DFT (LDA) gives Cu₃SSe₃V (R3m) a volume per atom of 19.8 Å3/atom. DFT-PBEsol predicts that a neutral missing bromine atom (v_Br) (3-fold site) in AsBr₂IZn₃ (Pm) (28-site supercell) has an average outward displacement of the defect's nearest neighbors of 0.056 angstrom and a largest atomic shift in the host crystal of 0.096 angstrom. vdW-DF-C09 gives a rhodium atom occupying a nickel lattice site (Rh_Ni) in BaCo₃NiO₈ (R3̄m) (substituted fraction x = 1/4) a total magnetic moment per cell of 4.988 μB and a max. atomic spin moment m_s of 0.361 μB. DFT-HSE06 gives a hafnium atom occupying a zirconium lattice site (Hf_Zr) (14-fold site) in Pt₅Zr₃ (P4/mmm) (substituted fraction x = 1/12) a density of states within about 0.4 eV of the Fermi energy of 0.341 states/eV per atom. DFT-r2SCAN predicts that a chromium atom occupying a magnesium lattice site (Cr_Mg) in zinc-blende MgSe (F4̄3m) (doped with 3.7% chromium) has a lattice parameter a of 5.944 angstrom, an average distance from the impurity site to the 4 nearest atoms of 2.549 angstrom and a ΔV/V (per-atom volumes) of -0.144 %. DFT-HSE06 gives CeRu₄Sn₆ (I4̄2m) a formation energy from the elements of -0.47 eV per atom. TASK predicts that a (001)-oriented IrSbTe surface (P2₁3) (t_film = 12.8 Å) has an electron affinity of 4.15 eV. DFT-HSE06 predicts that the (010) surface of AuGaSe2 (Pna21) (4.3 Å film) has a theoretical E_gap of 2.85 eV.